Calculated properties

AlN, aluminum-site zirconium paired with aluminum-site boron, charge 0, spin 1/2, about C1 symmetry, nucleus: Al with 4 N at 1.85 to 1.90 Å, 3.25 Å from the atom with the most spin by r2SCAN on HSE06 geometries -> ²⁷Al nuclear quadrupole coupling constant (NQCC) 2.07 MHz, local spin population from Voronoi analysis 0.010 electrons
alpha-Al2O3, aluminum-site germanium paired with aluminum-site germanium, charge +1, spin 1/2, about C3 symmetry, nucleus: Al with 6 O at 1.83 to 2.01 Å, 3.7 Å from the atom with the most spin, mean of 3 alike by HSE06 (remark: this charge is never the stable one) -> ²⁷Al nuclear quadrupole coupling constant (NQCC) 2.69 MHz, EFG asymmetry parameter η 0.57, local spin population from Voronoi analysis 0.002 electrons, s-orbital spin population in the atom's PAW sphere 0.001 electrons, l = 1 component of the spin population in the atom's PAW sphere 0.001 electrons, d-orbital spin population in the atom's PAW sphere 0.001 electrons